Simulation summary

| Formula | Case | Functional | Remark | Result |
|---|---|---|---|---|
| vacuum-separated HfO2 (001) slab containing 6 cation planes and constructed from the non-centrosymmetric orthorhombic structure (space group Pca2_1) | polar c axis, 1 O²⁻ moved from the negative face to the positive face per 1×2 surface supercell of 52 Å² | one-shot HSE06 on r2SCAN+rVV10 orbitals and geometries | not checked against measurements; it may have no barrier to the lower form; only metastable | surface energy (mean of both faces) 1.88 J/m2; energy relative to the bulk monoclinic (P21/c) phase 583.0 meV per cation |
| freestanding (211)-oriented antipolar Pbca Hf0.5Zr0.5O2 thin film with a thickness of 5 cation layers | bare slab biaxially strained by +1.5%, Hf and Zr on alternating cation planes, indices based on a 10.0 × 5.2 × 5.1 Å unit cell | one-shot HSE06 on r2SCAN+rVV10 orbitals and geometries | not checked against measurements; it may have no barrier to the lower form; only metastable | surface energy (mean of both faces, relative to the equally strained crystal) 1.26 J/m2; energy relative to the bulk monoclinic (P21/c) phase without strain 439.2 meV per cation |
| free-standing (100) slab of nonpolar orthorhombic (Pbcn) ZrO2 with 6 cation layers | indices for (a, b, c) = (5.0, 5.6, 5.2) Å, 1 HF(ads) per 29 Å² on each side | one-shot HSE06 on r2SCAN+rVV10 orbitals and geometries | not checked against measurements; the Pbcn crystal isn't quite a minimum | surface energy (mean of both faces, relative to the crystal and free HF at 0 K) 0.58 J/m2; energy relative to the bulk monoclinic (P21/c) phase and free HF at 0 K 283.4 meV per cation |